First-principles data

At the r²SCAN+rVV10 level, the 119Sn Mössbauer effect in RbSnSbI6 (P312) shows a Sn isomer shift δ (vs. CaSnO3 or SnO2) of 4.08 mm/s, a nuclear quadrupole splitting of Sn of 0.01 mm/s, a principal component of the electric field gradient at the tin site of -0.155 ×10²¹ V/m² and an EFG asymmetry parameter η at the Sn site of 0.00.

At the r²SCAN+U level, RbMgTiF6 (Imma) shows a magnetic moment of 0.11 μB/atom.

At the r2SCAN meta-GGA level, Sr5Cu3 (I4/mcm) shows a perceptual lightness L* of 83, an a* coordinate in CIELAB color space of -1, a yellowness (b*) of 9 and a CIELAB chroma C* of 9.

According to r2SCAN meta-GGA, Cu2Al (Cmcm) has an absorptive part of the interband relative permittivity at 3 eV of 17 and an absorptive part of the interband relative permittivity at 5 eV of 6.3.